gaseous WCp(CO)2, name: dicarbonyl(cyclopentadienyl)tungsten
functional: G0W0@ωB97X-D3(BJ)//ωB97X-D3(BJ)
remark: not checked against measurements; a ground state's spin is unsure
binding energy of occupied level 19 (counted from the highest, with levels of like energy grouped): 18.1 eV
binding energy of occupied level 20 (counted from the highest, with levels of like energy grouped): 18.2 eV
binding energy of occupied level 21 (counted from the highest, with levels of like energy grouped): 18.2 eV
binding energy of occupied level 22 (counted from the highest, with levels of like energy grouped): 18.5 eV
binding energy of occupied level 23 (counted from the highest, with levels of like energy grouped): 18.6 eV
binding energy of occupied level 24 (counted from the highest, with levels of like energy grouped): 18.7 eV

CH3CHCH2N(CH3)CH3(ads) → CH3CHCH2(ads) + N(CH3)2(ads) on Al/Cu-terminated θ CuAl2(101)
functional: harmonic transition-state theory on rev-vdW-DF2
remark: this method missed its lab check on barriers
log10 of the forward rate constant in s⁻¹ (200 °C): 3.7
log10 of the forward rate constant in s⁻¹ (300 °C): 5.6
log10 of the forward rate constant in s⁻¹ (400 °C): 7.0
log10 of the backward rate constant in s⁻¹ (300 °C, per site at unit coverages): 2.2

a single Nb adatom on Ni(111)
functional: transition-state theory on r2SCAN+rVV10 with RPBE's prefactor
remark: this method missed its lab check on barriers; only a scale, as the barrier is under 3 kT
rate per path of hopping in the easiest direction (250 °C): 1.6e+11 s⁻¹
rate per path of hopping in the easiest direction (400 °C): 3.1e+11 s⁻¹

interstitial H in amorphous In-Si oxide (In:Si = 14:1), mean over sites, Fermi level at the conduction band minimum, against ½H2
functional: HISS
remark: a learned potential made the glass; not checked against measurements
formation energy (charge +1): -0.93 eV
formation energy (charge -1, counting only the hydride at -1): 1.19 eV

amorphous In-Ga-O with In:Ga = 2:1, In atom (bonded to 6 O; to 5 O without the defect; 3.80 Å from the defect) at an O vacancy holding one H (charge +1; as H on metal; the missing O was bonded to 2 In and 2 Ga; nearest metals In at 1.9 Å, Ga at 2.0 Å, In at 2.1 Å, Ga at 2.9 Å and Ga at 3.6 Å)
functional: HSE06 on r2SCAN geometries
remark: such values missed their lab check, which had only other elements; a learned potential made the glass; includes a lasting rearrangement of the glass
quadrupole coupling C_Q of ¹¹⁵In: 49 MHz

Si(001)-2×1, clean, simulated with four surface dimers per cell, neutral Pb atom on Si's site, 1.18 nm² cell
functional: RPBE//r2SCAN+rVV10
remark: r2SCAN+rVV10 missed its lab check
segregation energy from the ninth atomic layer to the top atomic layer (negative if favourable): -1.91 eV
segregation energy from the ninth atomic layer to the second atomic layer (negative if favourable): -0.65 eV
segregation energy from the ninth atomic layer to the third atomic layer (between the dimer rows) (negative if favourable): -0.45 eV
segregation energy from the ninth atomic layer to the third atomic layer (under a dimer row) (negative if favourable): -0.25 eV
segregation energy from the ninth atomic layer to the fourth atomic layer (between the dimer rows) (negative if favourable): -0.29 eV
segregation energy from the ninth atomic layer to the fourth atomic layer (under a dimer row) (negative if favourable): 0.05 eV

4H-SiC, vacancy–Sc defect pair (Va(C)–Sc(Si)), 4H polytype, charge 0, spin 1/2, on the hexagonal site of C and the quasi-cubic site of Si, about Cs symmetry, nucleus: Sc with 4 C at 2.13 to 2.91 Å, part of the defect, 2.84 Å from the atom with the most spin
functional: DD-PBE0 on HSE06 geometries
remark: transition-metal guests' couplings missed their lab check
isotropic ⁴⁵Sc hyperfine coupling a: 7.54 MHz
axial ⁴⁵Sc hyperfine coupling b (A∥ = a + 2b): 13.0 MHz

InN (P63mc) with Sn on 1.39% of the In sites (4.5×10²⁰ cm⁻³), periodic array of neutral dopants, at the undoped r2SCAN lattice, no spin-orbit coupling
functional: TASK on r2SCAN geometries
remark: not checked against measurements
shift of the valence band edge on doping (aligned at the host's cores): -0.025 eV
spectral weight kept by the valence band edge: 99 %
share of the valence band edge on Sn: 0.1 %
shift of the conduction band edge on doping (aligned at the host's cores): -0.058 eV
spectral weight kept by the conduction band edge: 99 %
share of the conduction band edge on Sn: 0.9 %